Calculated properties

GGA-PBEsol run on CsRb2Au3SbAs in R3m finished: bulk elastic modulus = 20 GPa
r²SCAN run on InTeS2 in R-3m, (10-10) surface, 6.5 Å film (remark: doubtful: the reference from which the result counts may be unsound) finished: surface energy σ = 0.40 J/m²
HSE run on VPt4 in I4/m, (110) slab, 4.3 Å thick film finished: electron work function = 5.48 eV
PET-OMat-S (machine-learned potential) run on nickel phosphorus triselenide in C2/m (remark: not the ground state; doubtful: it includes the strain energy of another functional's geometry) finished: formation enthalpy = -0.13 eV/atom
PBE0 run on ZnTeO3 in Pnma finished: calculated Eg = 5.18 eV
GGA-PBEsol run on V2NiSi2 in C2/m, Fe substituting for Ni, 1 in 6 finished: density of states N(E) averaged over approximately EF ± 0.4 eV = 0.720 states/eV per atom
GGA-PBEsol run on Cu2Sb2S5, ultrathin sheet finished: electron work function = 5.79 eV
vdW-DF-C09 run on Ga4PAs2Sb in P-4m2, N-for-As substitution, 1-in-8 replacement (remark: doubtful: it includes the strain energy of another functional's geometry) finished: substitution energy E_sub = 0.59 eV